First-principles data

1. Ti(0001) on an YF3(010) (β-YF3 structure) substrate: r²SCAN+rVV10 with HSE06 band edges barrier height ΦBn 3.05 eV